Computed values

Compound; Case; Theory; Remark; Co 2p3/2 chemical shift referenced to the substrate's own Co 2p3/2 line [eV]; Initial-state contribution to the Co 2p3/2 core-level shift relative to the substrate peak [eV]; Relaxation contribution to the Co 2p3/2 chemical shift with respect to the substrate peak [eV]
clean Si-Co-Si trilayer-terminated CoSi2(111); "surface Co atom (bonded to 7 Si, and to C of the adsorbate; 0.3 Å below the adsorbate-free surface's top heavy atom) beside intact adsorbed W(CO)6, surface concentration Γ = 0.91 nm⁻²"; r2SCAN ΔSCF on r2SCAN+rVV10 geometries; "its lab check passed, but had no case like this; partly dissociated, with a bond stretched by over 18%; at best metastable, as a reacted form is lower"; 0.53; 0.58; -0.05
clean Co(0001); "surface Co atom (bonded to H and 9 Co, and to Si of the adsorbate; 0.1 Å above the adsorbate-free surface's top heavy atom) beside reacted SiH(NMe2)3 (split into C6H18N3Si (on Co) and H (on Co)), surface concentration Γ = 1.19 nm⁻²"; r2SCAN ΔSCF on r2SCAN+rVV10 geometries; "its lab check passed, but had no case like this; other products may be lower; about the mean of a spin-split line"; 0.01; -0.10; 0.11